- gas-phase reaction Ni(tmeda)Cl2 → Ni(tmeda)Cl + Cl, tmeda: tetramethylethylenediamine: optB88-vdW//PBE0-D3(BJ) (remark: not checked against measurements) ΔH_rxn at 298 K 313.8 kJ mol⁻¹
- the gas-phase abstraction TiCpCl3 + SiH3 → TiCpCl2 + SiH3Cl: PBE0-D3(BJ)//ωB97X-D3(BJ) (remark: the same calculation in ωB97M-V missed its lab check on transition metals' reaction enthalpies) heat of reaction ΔH at 298 K -105.2 kJ mol⁻¹
- the gas-phase abstraction MoOCl4 + SiH3 → MoOCl3 + SiH3Cl: PBE0-D3(BJ)//ωB97X-D3(BJ) (remark: the same calculation in ωB97M-V missed its lab check on transition metals' reaction enthalpies) heat of reaction ΔH at 298 K -245.5 kJ mol⁻¹
- the gas-phase reaction TaBr5 → TaBr4 + Br: RPBE//PBE0-D3(BJ) (remark: not checked against measurements) ΔH_rxn at 298 K 255.1 kJ mol⁻¹
- ligand redistribution AlH(CH3)2(g) + Zn(C2H5)2(g) → Al(C2H5)(CH3)2(g) + ZnH(C2H5)(g): CCSD(T)//ωB97X-D3(BJ) (remark: not checked against measurements) heat of reaction ΔH at 298 K -9.5 kJ mol⁻¹
- gas-phase reaction Ge(iBu)Cl3 → GeHCl3 + Me2C=CH2: ωB97M(2)//PBE0-D3(BJ) (remark: not checked against measurements) heat of reaction at 298 K (ΔH, negative if exothermic) 126.4 kJ mol⁻¹
- gas-phase reaction Al(CH3CH(CH3)O)I2 → AlHI2 + CH3C(CH3)O: rev-vdW-DF2//PBE0-D3(BJ) (remark: not checked against measurements) ΔH_rxn at 298 K 166.4 kJ mol⁻¹
- gas-phase reaction B(OtBu)3 + H2O → B(OH)(OtBu)2 + tBuOH: CCSD(T)//PBE0-D3(BJ) (remark: not checked against measurements) heat of reaction at 298 K (ΔH, negative if exothermic) 2.6 kJ mol⁻¹
- gas-phase reaction WOCl → WO + Cl: r2SCAN+rVV10//PBE0-D3(BJ) (remark: spin-orbit coupling is treated only roughly; a ground state's spin is unsure) ΔH_rxn at 298 K 484.4 kJ mol⁻¹
- the gas-phase reaction Al(dmap)Cl2 → Al(CH3NCH2CH(CH3)O)Cl2 + CH3, dmap: 1-dimethylamino-2-propoxide: rev-vdW-DF2//PBE0-D3(BJ) (remark: not checked against measurements) ΔH_rxn at 298 K 309.6 kJ mol⁻¹
- the gas-phase silylation SiCl(CH3)3 + Si2H6 → CH3SiCl(CH3)SiH3 + SiH3CH3: ωB97M-V//ωB97X-D3(BJ) (remark: not checked against measurements) heat of reaction ΔH at 298 K 15.8 kJ mol⁻¹, ΔG of reaction at 100 °C and 1 bar 10.8 kJ mol⁻¹, ΔG of reaction at 200 °C and 1 bar 9.8 kJ mol⁻¹, ΔG of reaction at 300 °C and 1 bar 9.0 kJ mol⁻¹, ΔG of reaction at 400 °C and 1 bar 8.2 kJ mol⁻¹
- RhCl(PF3)2 + SiH2Cl2 → Rh(SiHCl2)(PF3)2 + HCl (silylation, gas phase): PW6B95-D3(BJ)//ωB97X-D3(BJ) (remark: not checked against measurements) heat of reaction ΔH at 298 K 15.5 kJ mol⁻¹
- gas-phase protolysis Mo(CH2CHCH2)Cp(CO)2 + HCOOH → Mo(HCOO)Cp(CO)2 + CH3CHCH2: PBE0-D3(BJ)//ωB97X-D3(BJ) (remark: the same calculation in ωB97M-V missed its lab check on transition metals' reaction enthalpies) heat of reaction ΔH at 298 K 7.3 kJ mol⁻¹
- vapor-phase conversion of Mo(CO)5 into Mo(C2H5)I(CO)5 via CH3CH2I oxidative addition: ωB97M-V//ωB97X-D3(BJ) (remark: this method missed its lab check on transition metals' reaction enthalpies; a species has a lower, rearranged form) heat of reaction ΔH at 298 K -54.2 kJ mol⁻¹, ΔG of reaction at 100 °C and 1 bar 8.6 kJ mol⁻¹, ΔG of reaction at 200 °C and 1 bar 25.8 kJ mol⁻¹, ΔG of reaction at 300 °C and 1 bar 42.8 kJ mol⁻¹, ΔG of reaction at 400 °C and 1 bar 59.7 kJ mol⁻¹
- the gas-phase reaction Al(CH3CH(CH2)CH3)2F → Al(CH3CH(CH2)CH3)(CH3)F + CH3CHCH2: PBE0-D3(BJ) (remark: not checked against measurements) ΔH_rxn at 298 K 87.9 kJ mol⁻¹, reaction entropy ΔS at T = 298 K and p = 1 bar 188 J/(mol K)
- the gas-phase reaction MoCl4(PMe3)2 + SiH4 → MoHCl3(PMe3)2 + SiH3Cl: r2SCAN-D4//PBE0-D3(BJ) (remark: not checked against measurements) heat of reaction at 298 K (ΔH, negative if exothermic) 16.3 kJ mol⁻¹
- the gas-phase reaction Sc(N(CH3)2)3 → Sc(N(CH3)2)2 + N(CH3)2: ωB97M(2)//PBE0-D3(BJ) (remark: not checked against measurements) ΔH_rxn at 298 K 360.5 kJ mol⁻¹
- gas-phase abstraction MoHCp(CO)3 + OH → MoCp(CO)3 + H2O: PW6B95-D3(BJ)//ωB97X-D3(BJ) (remark: the same calculation in ωB97M-V missed its lab check on transition metals' reaction enthalpies) heat of reaction ΔH at 298 K -205.1 kJ mol⁻¹
- gas-phase reaction CH3C(O)CHO → OCHCO + CH3: ωB97M-V//PBE0-D3(BJ) (remark: not checked against measurements) ΔH_rxn at 298 K 343.2 kJ mol⁻¹
- gas-phase reaction Al(N(CH3)2)2Br → Al(N(CH3)2)2 + Br: r2SCAN+rVV10//PBE0-D3(BJ) (remark: not checked against measurements) ΔH_rxn at 298 K 431.8 kJ mol⁻¹
- ligand redistribution RhCl3(g) + AlH3(g) → RhHCl2(g) + AlH2Cl(g): r2SCAN-D4//ωB97X-D3(BJ) (remark: not checked against measurements; a ground state's spin is unsure) heat of reaction ΔH at 298 K -189.0 kJ mol⁻¹
- gas-phase reaction Sc(Me-amd)3 → Sc(CH3NC(CH3)NCH2)(Me-amd) + HMe-amd, HMe-amd: N,N'-dimethylacetamidine, Me-amd: N,N'-dimethylacetamidinate: optB88-vdW//PBE0-D3(BJ) (remark: not checked against measurements) ΔH_rxn at 298 K 281.0 kJ mol⁻¹
- gas-phase oxidative addition WCp2 + CH4 → WH(CH3)Cp2: PW6B95-D3(BJ)//ωB97X-D3(BJ) (remark: the same calculation in ωB97M-V missed its lab check on transition metals' reaction enthalpies; strong spin-orbit coupling is left out) heat of reaction ΔH at 298 K -78.8 kJ mol⁻¹
- the gas-phase silylation TaBr5 + SiH4 → Ta(SiH3)Br4 + HBr: CCSD(T)//ωB97X-D3(BJ) (remark: not checked against measurements) heat of reaction ΔH at 298 K 113.0 kJ mol⁻¹
- gas-phase reaction MoO2HBr → MoO2 + HBr: ωB97M(2)//PBE0-D3(BJ) (remark: not checked against measurements) heat of reaction at 298 K (ΔH, negative if exothermic) 323.4 kJ mol⁻¹
- gas-phase reaction Li(NEtMe) → Li(NHMe) + C2H4: PBE0-D3(BJ) (remark: not checked against measurements) heat of reaction at 298 K (ΔH, negative if exothermic) 103.9 kJ mol⁻¹, reaction entropy ΔSr (298 K, 1 bar) 161 J/(mol K)
- gas-phase reaction Al(MeCp)(CH3)2 → Al(MeCp) + C2H6: PBE0-D3(BJ) (remark: not checked against measurements) ΔH_rxn at 298 K 53.3 kJ mol⁻¹, reaction entropy ΔS at T = 298 K and p = 1 bar 122 J/(mol K)
- the gas-phase reaction La(NEt2)3 → LaH(NEt2)2 + EtN=CHMe: r2SCAN-D4//PBE0-D3(BJ) (remark: not checked against measurements) heat of reaction at 298 K (ΔH, negative if exothermic) 176.8 kJ mol⁻¹
- ligand redistribution NbI5(g) + Zn(C2H5)2(g) → Nb(C2H5)I4(g) + Zn(C2H5)I(g): CCSD(T)//ωB97X-D3(BJ) (remark: not checked against measurements) heat of reaction ΔH at 298 K -63.6 kJ mol⁻¹
- gas-phase reaction TeEt2 + H2O → TeEt(OH) + C2H6: r2SCAN-D4//PBE0-D3(BJ) (remark: not checked against measurements) heat of reaction at 298 K (ΔH, negative if exothermic) 16.5 kJ mol⁻¹
- gas-phase reaction SiH4 + H2O → SiH3(OH) + H2: PBE0-D3(BJ) heat of reaction at 298 K (ΔH, negative if exothermic) -60.8 kJ mol⁻¹, reaction entropy ΔSr (298 K, 1 bar) -5 J/(mol K)
- gas-phase reaction MoO2I2 → MoOI2 + O: r2SCAN+rVV10//PBE0-D3(BJ) (remark: not checked against measurements) ΔH_rxn at 298 K 623.7 kJ mol⁻¹